Compound, Functional, Remark, Segregation energy from the energetically most favorable site in bulk aluminum (negative if exothermic) [eV]
Zn diffusion within the Σ5 symmetric tilt grain boundary with (210) boundary plane and [001] tilt axis in fcc Al, RPBE, the same calculation in r2SCAN missed its lab check, -0.15